Calculated properties

Crystal	Case	Theory	Remark	Result
surface reaction CH3CH2OH* → CH3CH2O* + H* over Ir(111) in the presence of 3.1 adsorbed acac groups per nm²	1.61 nm² cell, acac: acetylacetonate	rev-vdW-DF2	this method missed its lab check on clean surfaces' barriers; the layer has a lower arrangement that the search missed; the layer rearranges into a lower form than its reference; the search may have missed a lower arrangement of the layer; the clean surface's cell may differ in width	ΔΔE_TS (covered − clean, each vs. gas phase) 0.31 eV
otherwise hydrogen-terminated Si(001)-2×1 surface	reaction GeH3SiH3(g) → GeH2SiH3* + H* (dissociative adsorption) at the two atoms of one dimer (bare Si and bare Si), 2.36 nm² supercell	transition-state theory on r2SCAN+rVV10	this method missed its lab check on barriers	base-10 logarithm of the forward reaction rate (s⁻¹ per vacant site) for the gaseous reactant at 1 Torr and 400 °C 3.2; base-10 logarithm of the forward reaction rate (s⁻¹ per vacant site) for the gaseous reactant at 1 Torr and 600 °C 2.9; base-10 logarithm of the forward reaction rate (s⁻¹ per vacant site) for the gaseous reactant at 1 Torr and 800 °C 2.7; base-10 logarithm of the forward reaction rate (s⁻¹ per vacant site) for the gaseous reactant at 1 Torr and 1000 °C 2.6; log10 of the first-order rate constant in s⁻¹ for barrier crossing from the adsorbed state at 400 °C 10.9; log10 of the first-order rate constant in s⁻¹ for barrier crossing from the adsorbed state at 600 °C 11.2